1. amorphous In-Zn oxide (In:Zn = 1:5), O atom (of a hydroxyl; neighbours Zn at 2.03 Å (which has 4 O), Zn at 2.13 Å (5 O), In at 2.19 Å (5 O); H at 1.011 Å; 1.01 Å from the defect) at interstitial H (charge -1; as a hydroxyl; nearest metals Zn at 2.5 Å, Zn at 2.6 Å, Zn at 2.6 Å, Zn at 2.7 Å and In at 2.7 Å): r2SCAN ΔSCF (remark: a learned potential made the glass; it may ionize in a larger cell; metals trap two of the electrons, and in HSE06 such forms are almost never as stable as charge +1; includes a lasting rearrangement of the glass; without the cell's charged background, about 0.2 eV higher per unit of positive charge) EB(O 1s) − ⟨EB(O 1s, defect-free film)⟩ 1.40 eV
2. Si–H oxidation in Si(SiH3)2F–H (Si model cluster) by ClO⁻(aq), 3 further explicit waters, etchant at 1 mol/L, multistep oxidation: ωB97M-V/C-PCM//B3LYP-D4 (remark: this method missed its lab check) G(reactant complex) − G(separated reactants) at 25 °C 21.1 kJ/mol, Gibbs free energy change for forming the intermediate adduct from the separated reactants at 25 °C -6.4 kJ/mol, Gibbs energy of TS II relative to the separated reactants, H–O bond formation, Si–H bond cleavage and O–Cl bond cleavage, 25 °C 51.0 kJ/mol, Gibbs free energy change from the separated reactants to the product complex at 25 °C -405.7 kJ/mol
3. Mo(110) with no preadsorbed species, band of the Si-H stretch of SiH bonded to three Mo (one mode per cell) at the reacting site after the step SiH4 → SiH3* + H*, 1.1 nm² cell: PBEsol (remark: such values missed their lab check in r2SCAN+rVV10; the product may have lower forms) harmonic normal-mode frequency 2129 1/cm
4. a-In–Ga–Zn–O with cation ratio In:Ga:Zn = 1:1:4, Ga atom (neighbours O at 1.83, 1.85 and 1.87 Å; H at 1.61 Å; nearest metal Zn at 3.02 Å; 1.61 Å from the defect) at an O vacancy holding one H (charge +1; as H on metal; the missing O was bonded to 2 Ga and 2 Zn; nearest metals Ga at 1.8 Å, Ga at 1.9 Å, Zn at 2.5 Å, Zn at 2.7 Å and Zn at 3.3 Å): r2SCAN ΔSCF (remark: not checked against measurements; a learned potential made the glass; includes a lasting rearrangement of the glass; without the cell's charged background, about 0.2 eV higher per unit of positive charge) EB(Ga 2p) − ⟨EB(Ga 2p, defect-free film)⟩ 0.28 eV